When HfF₄ on the 2×1 reconstructed Si(100) surface terminated by one Cl per dimer atom (coverage 0.85 per nm², reacted: HfF4Cl (with Cl from the surface, on Si)) is calculated with rev-vdW-DF2//r2SCAN+rVV10 (remark: not checked against measurements; other products may be lower), the adsorption energy of the reacted state relative to the gas-phase molecule (negative if exothermic) is -0.46 eV.

When gaseous Au(CO) (name: carbonylgold) is calculated with ωB97M-V//ωB97X-D3(BJ), the Au 6s contribution to the hole orbital after ionisation without geometry relaxation is 64 %, the C 2s contribution to the hole orbital after ionisation without geometry relaxation is 12 %, the C 2p contribution to the hole orbital after ionisation without geometry relaxation is 8 %, the O 2p contribution to the hole orbital after ionisation without geometry relaxation is 5 %, the contribution from outside the free atoms' occupied shells to the orbital emptied by vertical ionisation is 10 % and the r_rms of the orbital vacated on vertical ionisation is 1.9 angstrom.

When Ga-doped Ge (Fd-3m, 2.0×10²⁰ cm⁻³, 0.463 at.% substitutional Ga) (non-SOC calculation, ordered array of neutral impurities, host at its undoped r2SCAN lattice constants, conduction band edge defined at L) is calculated with r2SCAN meta-GGA (remark: the same calculation in HSE06 missed its lab check), the ΔEBM (pristine host, rigid-band model, equal hole density) is 0.346 eV, the optical m* (undoped host, RBA, same hole density p) is 0.260 mₑ and the unscreened free-carrier plasma energy from rigid emptying of the undoped host's valence bands to the same hole concentration is 1.04 eV.

We ran r2SCAN+rVV10 on an isolated slab with 6 metal-atom layers built from bulk ferroelectric Pca21 HfO₂ in the (001) orientation (c-axis polarization, 1×2 cell (52 Å²) containing 1 O vacancy and 2 In in place of Hf, the dopants in the outermost cation plane on the P− side, with 2 OH⁻ adsorbed on P+ and 2 H⁺ on P−) (remark: not checked against measurements) and found that its ECN_av(In) is 4.9, its average length of the bonds formed by indium is 2.115 angstrom, its average Bader charge of In is 1.92 e, its shortest interatomic distance d(In–In) is 3.68 angstrom, its minimum In–oxygen vacancy separation is 2.19 angstrom and its mean bond-vector change far from the dopant atoms is 0.01 angstrom.

We ran r2SCAN meta-GGA on interstitial H near the SiO₂/Si₀.₅Ge₀.₅(001) interface, with Si₀.₅Ge₀.₅ strained to match Si (2.1-Å depth in Si₀.₅Ge₀.₅ relative to interface 1, 2 Si first neighbours at q = +1 versus 1 at q = -1) (remark: one site in one model; shallow levels aren't counted; its depth differs with its charge) and found that its equilibrium charge state with EF = E_VBM of Si₀.₅Ge₀.₅ is 1 e and its charge state with the lowest formation energy for EF at the CBM of Si₀.₅Ge₀.₅ is -1 e.

We ran ωB97M-V/SMD//B3LYP-D4 with no outer waters on the aqueous [Zn(C₆H₆O₇)(H₂O)₃] complex (octahedral, singlet, ligand bound by 1 alcohol OH and 2 carboxyl O, protonated at carboxyl O and coordinated alcohol O; ligand, in any protonation state: citrate) and found that its Zn charge in Knizia's intrinsic atomic orbital scheme is 1.57 e, its intrinsic atomic orbital charge on the citrate ligand is -1.77 e, its mean IAO partial charge on the H₂O ligands is 0.07 e and its net atomic charge of the most positive H from IAO population analysis is 0.436 e.

We ran LAK on r2SCAN geometries on an O atom (bonded to 1 In, 1 Ga and 2 Zn; 2.87 Å from the defect) at an O vacancy holding one H (charge -1; as H on metal; the missing O was bonded to 3 In; nearest metals In at 1.7 Å, In at 2.1 Å, In at 2.3 Å, Ga at 3.0 Å and Zn at 3.1 Å) in amorphous InGaZnO_x (In/Ga/Zn molar ratio 4/2/3) (remark: such values missed their lab check; a learned potential made the glass; it may ionize in a larger cell; metals trap two of the electrons, and in HSE06 such forms are almost never as stable as charge +1) and found that its ¹⁷O QCC (C_Q) is 1.81 MHz.

When Al diffusion by exchange with a vacancy in molybdenum monocarbide in P6̄m2, no. 187 (occupying the Mo lattice site, associated with a missing Mo atom) is calculated with RPBE on r2SCAN geometries (remark: the same calculation in r2SCAN missed its lab check), the Ea for diffusion at constant cv is 2.10 eV.

We ran B2GP-PLYP-D3(BJ)//ωB97X-D3(BJ) on the gas-phase dissociation c-C4H6F2 → C4H5F2 (SMILES FC1(F)[CH]CC1) + H (parent molecule: 1,1-difluorocyclobutane) (remark: not checked against measurements) and found that its ΔE_diss(0 K) is 4.22 eV.

We ran r2SCAN+rVV10 on cubic zinc-blende Al₀.₇₅Sc₀.₂₅N with 25% of the cations substituted by Ga (fully relaxed, single Al₂₄Sc₁₂Ga₁₂N₄₈ SQS) and found that its effective CN of N is 3.9 and its average first-shell bond length of N is 1.948 angstrom.

We ran HSE06 ΔSCF on r2SCAN geometries on the Ca_Ga defect in hexagonal gallium nitride (charge -1, atom: Ga with 4 N at 1.88 to 1.96 Å, 3.2 Å from the defect) (remark: such values missed their lab check, which had only other elements) and found that its Ga 2p core-electron binding energy shift (ΔCEBE) relative to the pristine lattice is -0.51 eV.

When an unsupported (111) film with a thickness of 1.74 nm, made of cobalt disilicide in Fm3̄m, no. 225 (17 atomic layers, symmetric Si termination, as-cut d12 = 1.53 Å to the subsurface Si layer) is calculated with PBEsol on rescaled r2SCAN geometries (remark: this method missed its lab check on elements' work functions), the WF is 5.62 eV.

When the gas-phase reaction ReCl4 → ReCl3 + Cl is calculated with PBE0-D3(BJ) (remark: a ground state's spin is unsure), the length of the Re-Cl bond to the dissociating ligand before dissociation is 2.229 angstrom, the total Wiberg-Mayer bond index to the leaving ligand is 0.96, the inverse compliance constant of the breaking bond is 265 N/m, the sum of Bader atomic charges over the leaving ligand in the reactant is -0.44 e and the vertical bond dissociation energy, electronic energy only is 363 kJ mol⁻¹.

When one Y atom on free-standing monolayer 1T-PtS2 with one S vacancy in the upper face is calculated with HSE06+rVV10 on r2SCAN+rVV10 geometries (remark: not checked against measurements; a trap on the path costs more to leave; from below, a trap on the path costs more to leave), the penetration barrier from above, relative to the landing site is 1.87 eV and the bottom-to-top penetration barrier (Eb) from the as-landed adsorbed state is 1.41 eV.

When an O atom (bonded to 1 Ga and 3 Zn; 2.87 Å from the defect) at an O vacancy holding two H (charge +2; as one H on metal and a hydroxyl; the missing O was bonded to 1 Ga and 3 Zn; nearest metals Ga at 1.9 Å, Zn at 1.9 Å, Zn at 2.1 Å, Zn at 2.8 Å and Zn at 3.3 Å) in amorphous gallium-zinc oxide (1:2 Ga:Zn) is calculated with r2SCAN meta-GGA (remark: not checked against measurements; a learned potential made the glass; without the cell's charged background, about 0.2 eV higher per unit of positive charge; with the core hole its sign may differ), the initial-state contribution to the O 1s binding energy shift from the average over O atoms in the defect-free film is -0.25 eV and the initial-state contribution to the O 1s binding energy shift, referenced to the same atom with no defect present is -0.18 eV.

When the gas-phase reaction PCl3 + H2O → PCl2(OH) + HCl is calculated with r2SCAN-D4//PBE0-D3(BJ) (remark: not checked against measurements; the barrier from the reactants' complex may be much higher), the HTS − ΣH(separated reactants) at 298 K, one step is 155.5 kJ mol⁻¹.

We ran r2SCAN meta-GGA on a Ga atom (bonded to 6 O at 1.88 to 2.04 Å) in amorphous Ga2O3 (defect-free, quenched sample 4) (remark: such values missed their lab check; a learned potential made the glass) and found that its ⁷¹Ga quadrupole coupling C_Q (eQV_zz/h) is -13.0 MHz and its ηQ is 0.05.

We ran r2SCAN meta-GGA on interstitial In in amorphous Ta₂O₅ (defect charge +2, energetically preferred site of each cell, arithmetic mean over cells) (remark: a learned potential made the glass) and found that its Bader partial charge of indium is 1.50 e and its total magnetization is 1 μB.

When the elementary step MoO(OH)Cl₂* + * → MoOCl₂* + OH* on Mo(111) is calculated with harmonic transition-state theory on rev-vdW-DF2 (remark: this method missed its lab check on barriers), the log10 of the forward rate constant in s⁻¹ at 200 °C is 8.7, the log10 of the forward rate constant in s⁻¹ at 300 °C is 9.5, the log10 of the forward rate constant in s⁻¹ at 400 °C is 10.1 and the log10 of the site-normalized backward rate constant in s⁻¹ at unit coverages, 300 °C is 8.1.

When bis(cyclopentadienyl)dihydridomolybdenum adsorbed on a full inhibitor layer of bis(dimethylamino)dimethylsilane (bound by SiMe2(NMe2)2 → SiC4H12N* + C2H6N*; 1.3 per nm²), less one molecule per cell, on bare W(110) surface (in-plane cell area 1.48 nm², pressure of the gas 10 Pa) is calculated with transition-state theory on optB88-vdW//r2SCAN+rVV10 (remark: not checked against measurements; with estimated vibrations), the log10 of the equilibrium site occupancy (fraction of sites) by the intact molecule at 250 °C, neglecting reactions is 0.0.

When vanadium on W's site in free-standing monolayer WS2 (2H) under 2% biaxial compression is calculated with r2SCAN+rVV10 (remark: a lower bound, as the guest's own compounds aren't counted; not checked against measurements), the defect formation energy in the neutral charge state, W-rich limit, bulk bcc V as the V reservoir is -0.04 eV and the defect formation energy in the neutral charge state, S-rich limit, bulk bcc V as the V reservoir is -2.54 eV.

When the reaction C6H6* + O* → cyclo[CCHCHCHCHCH]* + OH* on Rh(211) is calculated with harmonic transition-state theory on r2SCAN+rVV10//rev-vdW-DF2 (remark: the same calculation in rev-vdW-DF2 missed its lab check on barriers; the slab's lower magnetic state isn't used), the log10 k_fwd (s⁻¹ per site, unit coverages) at 200 °C is 1.1, the log10 k_fwd (s⁻¹ per site, unit coverages) at 300 °C is 3.2, the log10 k_fwd (s⁻¹ per site, unit coverages) at 400 °C is 4.7 and the log10 of the site-normalized backward rate constant in s⁻¹ at unit coverages, 300 °C is 1.7.

When CH3C(C)CHC(C)CH3 adsorbed on Ru(0001) precovered with 3.9 O per nm² (1.02 nm² cell) is calculated with rev-vdW-DF2, the Bader net charge Q_ads is -0.85 e, the change in surface work function after adsorption is -0.78 eV and the highest adsorbate normal-mode frequency (harmonic approximation) is 3057 cm^-1.

We ran r2SCAN+rVV10 on the reaction HfCp(NMe2)3 → C11H22HfN3* + H* (by C-H scission; HfCp(NMe2)3 = (cyclopentadienyl)tris(dimethylamido)hafnium) at a full inhibitor layer of methanesulfonic acid (bound by MeSO3H → CH3SO3* + ½ H2; 5.4 per nm²), less one molecule per cell, on bare Cu(111) (1.48 nm² cell) (remark: not checked against measurements; the inhibitors move aside, over an unknown barrier; the reference layer relaxed to a lower form) and found that its E(adsorbed products) − E(separated reactants) is -1.12 eV.